GGA-PBEsol run on FeCo₂Sb [I4/mmm], (001) in-plane biaxial strain of -1% finished: lowest optical phonon at the zone centre (negative if imaginary) = 138.9 cm⁻¹
r²SCAN run on RbMg4P2As [P4/mmm], +3.6% uniaxial strain along [100] finished: lowest optical phonon at the zone centre (negative if imaginary) = 23.77 cm⁻¹
GGA-PBEsol run on Mg4TaNbN6 [Cm] finished: lowest optical phonon at the zone centre (negative if imaginary) = 151.6 cm⁻¹, mean electronic relative permittivity = 5.531, long-wavelength refractive index (mean over directions) = 2.352
MACE-MPA-0+D3(BJ) (machine-learned potential) run on TeCl₃ [Cm], 2 GPa finished: lowest optical phonon at the zone centre (negative if imaginary) = 24.05 cm⁻¹
PET-OMAD-S (machine-learned potential) run on In₂SbTe [P4/mmm] finished: lowest optical phonon at the zone centre (negative if imaginary) = 15.40 cm⁻¹
r²SCAN run on Mg₃MoP₄ [Pmn2₁], [100] axis strained uniaxially by +1% finished: lowest optical phonon at the zone centre (negative if imaginary) = 63.65 cm⁻¹
GGA-PBEsol run on Sn2GeSi5 [P3m1], +1.6% biaxial strain in the (0001) plane finished: lowest optical phonon at the zone centre (negative if imaginary) = 45.15 cm⁻¹
HSE run on Mg₂Hg₂Zn₃Te₇ [R3m] finished: lowest optical phonon at the zone centre (negative if imaginary) = 15.90 cm⁻¹